DFT results

AbA CaC AcA-stacked WSe2/MoSe2/WSe2 heterotrilayer (bottom layer first), sites lettered from the bottom, anions in capitals, strained to a common lattice | HSE06 on r²SCAN+rVV10 geometries (remark: not checked against measurements) | share of the conduction band minimum on layer 2 from the bottom 100 % | share of the conduction band minimum on layer 3 from the bottom 0.00 %